Compound, Method, Remark, ΔE‡ from the separately adsorbed reactants [eV]
MoO₂Br₂* + Al* → MoO₂Br* + AlBr* step on the (110) surface of Mo, RPBE//rev-vdW-DF2, "close to its periodic image, so may depend on the cell's size", 0.96
CHCHCHCHCHO* + O* → CHCHCCHCHO* + OH* step on the (0001) surface of Ru, optB88-vdW//rev-vdW-DF2, the same calculation in rev-vdW-DF2 missed its lab check, 1.51